Calculated properties

Formula	System	Functional	Remark	net growth per cycle of rhodium at a deposition temperature of 100 °C [atoms/nm²]
thermal ALD of Rh on Rh(100) from Rh(C2H4)2(acac), then SiH4	doses: 10 Pa for 2 s then 100 Pa for 10 s, with 5 s purges, acac: acetylacetonate	a mean-field microkinetic model on r²SCAN+rVV10//rev-vdW-DF2 (worse than guessing on published processes)	this model missed its lab check; the model has no sink for the precursor's carbon, so any that stays limits growth; no growth of Rh, with solid Rh3Si4 favoured; that may be false, as this functional puts deposition too far uphill	0.00